Calculated properties

vdW-DF-cx gives tetragonal CoTiNi2N (#123) (cell parameters taken from CoPtNi2N) a magnetic moment of 0.0 μB/atom.

DFT-PBEsol predicts that TiMoCu (P4/nmm) (-0.75% biaxial strain in the (100) plane) has a density of states within about 0.2 eV of the Fermi level of 0.523 states/eV per atom, a Drude plasma energy (mean over directions) of 4.703 eV, a resistivity times mean free path, ρλ (mean over directions) of 10.98 10⁻¹⁶ Ω m², an energy relative to the unstrained cell of 1.658 meV/atom and a mean in-plane stress, positive in tension of -2.501 GPa.

TASK predicts that NiAs-type MgSe (P63/mmc) has a calculated band gap of 4.6 eV. Experiment gives MgSe (zinc blende, F-43m) a band gap of 4.05 eV (300 K).

DFT (r2SCAN) predicts that monoclinic BaCaNi (#11) (+2% uniaxial deformation along [100]) has an energy relative to the unstrained cell of 0.440 meV/atom and a uniaxial stress, positive in tension of 0.202 GPa.

HSEsol predicts that tetragonal B2CS (#122) has a calculated band gap of 2.1 eV.

hybrid DFT (HSE06) predicts that Sr6Ir3Zn2Cd (Cm) has a calculated band gap of 0.0 eV.

r²SCAN+rVV10 gives tetragonal PbSe (#139) (under 2 GPa) a lattice constant a of 4.291 Å, a lattice constant c of 12.66 Å, a density of 8.155 g/cm³, a mean distance to the nearest neighbour of 2.782 Å and a mean distance from the Pb site to its 6 nearest neighbours of 3.068 Å. In the lab, PbSe (NaCl type, Fm-3m) at ambient pressure shows a density of 8.274 g/cm³ (300 K).

vdW-DF3-opt2 gives orthorhombic Mg2LaZnHg (#63) a volume of 24 Å³/atom.

DFT-PBEsol gives PbGe2Cl6 (C2/m) (remark: without LO-TO splitting) a highest zone-center phonon of 315 cm-1.

r²SCANh predicts that InGa3PSb3 (Pmm2) has a calculated smallest direct gap of 0.632 eV.

TM predicts that tetragonal Al4ZnGa (#123) has a formation energy of 0.0 eV/atom.

MACE-MPA-0+D3(BJ) (machine-learned potential) gives rhombohedral In5GaNP4As (#146) an elastic constant C44 of 24.30 GPa, a highest zone-centre vibration of the computed cell of 434.2 cm⁻¹, an energy of mixing from In6NP4As and Ga6NP4As in the R3 structure of -14.42 meV/atom, a Poisson's ratio (Hill average) of 0.333, a Vickers hardness (empirical estimate) of 4.324 GPa and a longitudinal speed of sound in a polycrystal of 4.716 km/s.

DFT (r2SCAN) gives hexagonal La2Pd2SiAs (#187) a resistivity from phonons at 300 K (in the basal plane) of 29.32 μΩ cm, a resistivity from phonons at 300 K (along c) of 608.5 μΩ cm, an electron-phonon coupling constant λ of 0.316 and an electrons' mean free path at 300 K of 6.923 nm.

DFT-PBEsol gives Rh3Ga (P63/mmc) (remark: without LO-TO splitting) a highest zone-center phonon of 264 cm-1.

hybrid DFT (HSE06) gives phi-AgIn2 a lowest optical phonon at the zone centre (negative if imaginary) of 52.22 cm⁻¹.

PET-OMat-S (machine-learned potential) gives tetragonal AgZn2AlTe4 (#121) a volume of 30 Å³/atom.

r²SCAN+SOC gives ZrNb4 (C2/m) (on the lattice of TiNb4) a density of states within about 0.2 eV of the Fermi level of 1.435 states/eV per atom.

HSE12 gives cubic LaSc3S4 (#221) (+1.5% equibiaxial strain in (001)) a volume of 20 Å³/atom.

optB88-vdW gives ScRhS (F-43m) a volume of 18 Å³/atom.

DFT (r2SCAN) predicts that Zn3Se2Te (Imm2) has a lattice constant a of 4.119 Å, a lattice constant b of 12.34 Å, a lattice constant c of 5.802 Å, a density of 5.423 g/cm³, a mean distance to the nearest neighbour of 2.484 Å and a shortest distance from Zn to its first shell of neighbours of 2.458 Å.

hybrid DFT (HSE06) predicts that tetragonal NbVAu2 (#123) (remark: without LO-TO splitting) has a highest zone-center phonon of 196 cm-1.

DFT (r2SCAN) predicts that Cd2Zn2TeS3 (Cm) (remark: without LO-TO splitting) has a highest zone-center phonon of 302 cm-1.

PET-OMat-S (machine-learned potential) predicts that TaTi3Mo4 (Pmmm) has a bulk modulus of 179 GPa.

DFT-PBEsol gives orthorhombic Co2N (#58) (sheared by +1.8% between the [001] and [100] axes) a lowest optical phonon at the zone centre (negative if imaginary) of 110.4 cm⁻¹.